Formula	Case	Theory	Remark	Result
amorphous indium gallium zinc oxide with an atomic ratio of In:Ga:Zn = 1:2:1	Ga atom (bonded to 4 O at 1.80 to 1.85 Å), non-defective cell, melt-quench realization 6	HSE06 on r2SCAN geometries	such values missed their lab check; a learned potential made the glass	nuclear quadrupole coupling constant C_Q of ⁷¹Ga -9.0 MHz
baddeleyite (zirconium dioxide)	Ru_Zr defect, charge -3, spin 1/2, about C1 symmetry, nucleus: O with 3 Zr at 2.07 to 2.16 Å, 2.99 Å from the atom with the most spin	DD-PBE0 on HSE06 geometries	this charge is never the stable one	Fermi contact hyperfine coupling a_iso of ¹⁷O -18.1 MHz; axial component of the ¹⁷O hyperfine tensor, (A∥ − A_iso)/2 -3.34 MHz; nuclear quadrupole coupling constant of ¹⁷O -0.45 MHz; Voronoi spin population of the atom 0.028 electrons
lone Ta ad-atom on Ni(100)	-	transition-state theory on RPBE	the same calculation in r2SCAN+rVV10 missed its lab check on barriers	hopping rate per path in the easiest direction at 25 °C 1.8e-06 s⁻¹; hopping rate per path in the easiest direction at 100 °C 0.0078 s⁻¹; hopping rate per path in the easiest direction at 250 °C 110 s⁻¹; hopping rate per path in the easiest direction at 400 °C 22000 s⁻¹
yttrium- and germanium-doped Pca2_1 HfO₂ with the two dopants on 12.5% and 6.25% of the cation sites respectively and 3.12% of the O sites vacant for charge compensation	σ = 0, Hf₂₆Y₄Ge₂O₆₂ SQS (one configuration), monodomain, direction 1 = longest axis, direction 3 = +P defined from the fluorite structure	r2SCAN	not checked against measurements; functionals disagree widely	piezoelectric coefficient d33 -1.5 pm/V; film piezoelectric modulus d33,f under substrate clamping, along c -2.60 pm/V
P diffusion along the Σ3 (112)[1-10] symmetric tilt grain boundary in bcc Mo	-	RPBE	the same calculation in r2SCAN missed its lab check	migration barrier of the P_Mo–V_Mo complex in the [1-10] direction 1.43 eV; migration barrier of the P_Mo–V_Mo complex in the [11-1] direction 1.37 eV; migration activation energy E_m of interstitial(cy) P parallel to [1-10] 1.22 eV; migration activation energy E_m of interstitial(cy) P parallel to [11-1] 1.45 eV
amorphous In-Zn oxide (In:Zn = 1:3)	O atom (bonded to 1 In and 3 Zn; to 1 In and 2 Zn without the defect; 3.52 Å from the defect) at interstitial H (charge -1; as a hydroxyl; nearest metals Zn at 2.2 Å, Zn at 2.4 Å, Zn at 2.5 Å, Zn at 2.5 Å and Zn at 2.6 Å)	HSE06 on r2SCAN geometries	such values missed their lab check; a learned potential made the glass; it may ionize in a larger cell; metals trap two of the electrons, and in HSE06 such forms are almost never as stable as charge +1	¹⁷O quadrupole coupling constant (C_Q) -2.61 MHz
Al₂O₃/4H-SiC(0001) interface	O atom (bonded to 4 Al at 1.77 to 2.14 Å; 2.0 Å from the defect's centre; 2.6 Å into the amorphous Al2O3 from the interface at the C face (000-1) of 4H-SiC) at an O vacancy (charge 0; 2.1 Å into the amorphous Al2O3 from the interface at the C face (000-1) of 4H-SiC) in a stack	PBEsol ΔSCF on HSE06 geometries	atoms' shifts narrowly missed their lab check; one small model of the interface	O 1s chemical shift relative to the same atom in the absence of the defect 0.72 eV; O 1s binding-energy shift excluding final-state screening, vs. the same atom with no defect 1.15 eV; final-state contribution to the O 1s core-level shift relative to the same atom without the defect -0.43 eV
Ga-Zn-O in the amorphous phase (Ga:Zn at. ratio 1:2)	Zn atom (bonded to 4 O; to 5 O without the defect; 3.22 Å from the defect) at an O vacancy (charge 0; the missing O was bonded to 1 Ga and 3 Zn; nearest metals Zn at 1.4 Å, Zn at 1.8 Å, Zn at 1.8 Å, Ga at 3.2 Å and Zn at 3.2 Å)	r2SCAN	such values missed their lab check; a learned potential made the glass; includes a lasting rearrangement of the glass	QCC C_Q for Zn-67 37.2 MHz; asymmetry parameter η of the electric field gradient tensor 0.42